Simulation summary

Calculations on TiO (Pm) with r2SCAN+U yield a plasma frequency of 0.65 eV, a rms Fermi velocity of 1.56 ×10⁵ m/s, a resistivity times mean free path of 190 ×10⁻¹⁶ Ω m², a lowest plasma frequency of 0.59 eV, a highest plasma frequency of 0.72 eV and a resistivity times mean free path along best axis of 168 ×10⁻¹⁶ Ω m². Calculations on HfCoRhSn (F-43m) with r2SCAN meta-GGA yield a plasma frequency of 2.23 eV, a rms Fermi velocity of 4.52 ×10⁵ m/s, a resistivity times mean free path of 45.0 ×10⁻¹⁶ Ω m² and a spin polarisation of current of 100 %. Calculations on Mn3O2F4 (C2) with r2SCAN+U yield a plasma frequency of 1.05 eV, a rms Fermi velocity of 1.73 ×10⁵ m/s, a resistivity times mean free path of 88.5 ×10⁻¹⁶ Ω m², a lowest plasma frequency of 0.57 eV, a highest plasma frequency of 1.56 eV and a resistivity times mean free path along best axis of 46.0 ×10⁻¹⁶ Ω m². Calculations on Ca2Rh4CuSb3 (P-4m2) with r2SCAN meta-GGA yield a plasma frequency of 3.66 eV, a rms Fermi velocity of 4.24 ×10⁵ m/s, a resistivity times mean free path of 17.1 ×10⁻¹⁶ Ω m², a lowest plasma frequency of 3.41 eV, a highest plasma frequency of 3.78 eV and a resistivity times mean free path along best axis of 15.5 ×10⁻¹⁶ Ω m². Calculations on Sc4AuPSe2 (P2/m) with r2SCAN meta-GGA yield a plasma frequency of 2.77 eV, a rms Fermi velocity of 3.35 ×10⁵ m/s, a resistivity times mean free path of 22.7 ×10⁻¹⁶ Ω m², a lowest plasma frequency of 2.59 eV, a highest plasma frequency of 2.97 eV and a resistivity times mean free path along best axis of 20.5 ×10⁻¹⁶ Ω m². With r2SCAN+rVV10, we obtain for TiGeTe (P4/nmm) a plasma frequency of 2.96 eV, a rms Fermi velocity of 5.31 ×10⁵ m/s, a resistivity times mean free path of 31.4 ×10⁻¹⁶ Ω m², a lowest plasma frequency of 1.13 eV, a highest plasma frequency of 3.53 eV and a resistivity times mean free path along best axis of 22.5 ×10⁻¹⁶ Ω m². Calculations on Y3Sn7 (Cmmm) with r2SCAN meta-GGA yield a plasma frequency of 3.99 eV, a rms Fermi velocity of 6.90 ×10⁵ m/s, a resistivity times mean free path of 23.5 ×10⁻¹⁶ Ω m², a lowest plasma frequency of 3.14 eV, a highest plasma frequency of 4.56 eV and a resistivity times mean free path along best axis of 19.4 ×10⁻¹⁶ Ω m². With r2SCAN meta-GGA, we obtain for NiRhPtSn (F-43m) a plasma frequency of 4.11 eV, a rms Fermi velocity of 3.41 ×10⁵ m/s, a resistivity times mean free path of 13.2 ×10⁻¹⁶ Ω m² and a spin polarisation of current of 41 %. Calculations on LaY3In2 (Pmc21) with r2SCAN meta-GGA yield a plasma frequency of 1.97 eV, a rms Fermi velocity of 2.44 ×10⁵ m/s, a resistivity times mean free path of 33.7 ×10⁻¹⁶ Ω m², a lowest plasma frequency of 1.76 eV, a highest plasma frequency of 2.26 eV and a resistivity times mean free path along best axis of 25.8 ×10⁻¹⁶ Ω m². Calculations on Ta3GeC (Cmcm) with r2SCAN meta-GGA yield a plasma frequency of 3.68 eV, a rms Fermi velocity of 4.57 ×10⁵ m/s, a resistivity times mean free path of 18.4 ×10⁻¹⁶ Ω m², a lowest plasma frequency of 2.89 eV, a highest plasma frequency of 4.71 eV and a resistivity times mean free path along best axis of 13.1 ×10⁻¹⁶ Ω m². Calculations on CuAu4 (C2/m) with r2SCAN meta-GGA yield a plasma frequency of 7.97 eV, a rms Fermi velocity of 12.2 ×10⁵ m/s, a resistivity times mean free path of 9.78 ×10⁻¹⁶ Ω m², a lowest plasma frequency of 7.62 eV, a highest plasma frequency of 8.28 eV and a resistivity times mean free path along best axis of 9.33 ×10⁻¹⁶ Ω m². Calculations on BaAg2GaAl (Imm2) with r2SCAN meta-GGA yield a plasma frequency of 4.26 eV, a rms Fermi velocity of 7.08 ×10⁵ m/s, a resistivity times mean free path of 20.3 ×10⁻¹⁶ Ω m², a lowest plasma frequency of 4.01 eV, a highest plasma frequency of 4.48 eV and a resistivity times mean free path along best axis of 17.4 ×10⁻¹⁶ Ω m². Calculations on La2Fe3CoSi4 (P-4m2) with r2SCAN meta-GGA yield a plasma frequency of 1.83 eV, a rms Fermi velocity of 2.05 ×10⁵ m/s, a resistivity times mean free path of 32.7 ×10⁻¹⁶ Ω m², a lowest plasma frequency of 1.81 eV, a highest plasma frequency of 1.86 eV and a resistivity times mean free path along best axis of 32.6 ×10⁻¹⁶ Ω m². Calculations on Ce2MgCu2 (P4/mbm) with r2SCAN meta-GGA yield a plasma frequency of 2.21 eV, a rms Fermi velocity of 2.12 ×10⁵ m/s, a resistivity times mean free path of 24.8 ×10⁻¹⁶ Ω m², a lowest plasma frequency of 2.20 eV, a highest plasma frequency of 2.23 eV and a resistivity times mean free path along best axis of 24.4 ×10⁻¹⁶ Ω m². Calculations on Y8CP3Se4 (R-3m) with r2SCAN meta-GGA yield a plasma frequency of 3.82 eV, a rms Fermi velocity of 6.47 ×10⁵ m/s, a resistivity times mean free path of 22.6 ×10⁻¹⁶ Ω m², a lowest plasma frequency of 3.26 eV, a highest plasma frequency of 4.07 eV and a resistivity times mean free path along best axis of 20.2 ×10⁻¹⁶ Ω m². With r2SCAN meta-GGA, we obtain for La2Co3CuAs4 (P-4m2) a plasma frequency of 3.30 eV, a rms Fermi velocity of 4.69 ×10⁵ m/s, a resistivity times mean free path of 22.2 ×10⁻¹⁶ Ω m², a lowest plasma frequency of 1.52 eV, a highest plasma frequency of 3.90 eV and a resistivity times mean free path along best axis of 15.9 ×10⁻¹⁶ Ω m². Calculations on Ti3InC (Cmcm) with r2SCAN meta-GGA yield a plasma frequency of 3.37 eV, a rms Fermi velocity of 3.08 ×10⁵ m/s, a resistivity times mean free path of 14.2 ×10⁻¹⁶ Ω m², a lowest plasma frequency of 1.86 eV, a highest plasma frequency of 4.51 eV and a resistivity times mean free path along best axis of 8.05 ×10⁻¹⁶ Ω m². Calculations on Mg2MnPd4Sb (R-3m) with r2SCAN meta-GGA yield a plasma frequency of 4.30 eV, a rms Fermi velocity of 6.38 ×10⁵ m/s, a resistivity times mean free path of 17.8 ×10⁻¹⁶ Ω m², a lowest plasma frequency of 2.89 eV, a highest plasma frequency of 4.85 eV and a resistivity times mean free path along best axis of 14.3 ×10⁻¹⁶ Ω m². Calculations on La7Rh4Ir (Cm) with r2SCAN meta-GGA yield a plasma frequency of 2.71 eV, a rms Fermi velocity of 3.67 ×10⁵ m/s, a resistivity times mean free path of 26.3 ×10⁻¹⁶ Ω m², a lowest plasma frequency of 2.49 eV, a highest plasma frequency of 2.98 eV and a resistivity times mean free path along best axis of 21.8 ×10⁻¹⁶ Ω m². With r2SCAN meta-GGA, we obtain for ZrPt2Cu (P4/mmm) a plasma frequency of 4.99 eV, a rms Fermi velocity of 7.78 ×10⁵ m/s, a resistivity times mean free path of 15.9 ×10⁻¹⁶ Ω m², a lowest plasma frequency of 3.82 eV, a highest plasma frequency of 5.48 eV and a resistivity times mean free path along best axis of 12.7 ×10⁻¹⁶ Ω m². Calculations on Sc5In2Sb (I4/mcm) with r2SCAN meta-GGA yield a plasma frequency of 2.01 eV, a rms Fermi velocity of 2.25 ×10⁵ m/s, a resistivity times mean free path of 30.9 ×10⁻¹⁶ Ω m², a lowest plasma frequency of 1.91 eV, a highest plasma frequency of 2.20 eV and a resistivity times mean free path along best axis of 27.5 ×10⁻¹⁶ Ω m². With r2SCAN meta-GGA, we obtain for LaPd4As3 (P4/mmm) a plasma frequency of 4.35 eV, a rms Fermi velocity of 5.26 ×10⁵ m/s, a resistivity times mean free path of 14.2 ×10⁻¹⁶ Ω m², a lowest plasma frequency of 3.69 eV, a highest plasma frequency of 4.65 eV and a resistivity times mean free path along best axis of 12.4 ×10⁻¹⁶ Ω m². With r2SCAN meta-GGA, we obtain for Sc3P2Te (P63/mmc) a plasma frequency of 3.02 eV, a rms Fermi velocity of 5.17 ×10⁵ m/s, a resistivity times mean free path of 28.1 ×10⁻¹⁶ Ω m², a lowest plasma frequency of 0.48 eV, a highest plasma frequency of 3.68 eV and a resistivity times mean free path along best axis of 18.9 ×10⁻¹⁶ Ω m². Calculations on V5W7 (C2/m) with r2SCAN meta-GGA yield a plasma frequency of 6.42 eV, a rms Fermi velocity of 6.15 ×10⁵ m/s, a resistivity times mean free path of 7.96 ×10⁻¹⁶ Ω m², a lowest plasma frequency of 6.03 eV, a highest plasma frequency of 6.86 eV and a resistivity times mean free path along best axis of 6.85 ×10⁻¹⁶ Ω m².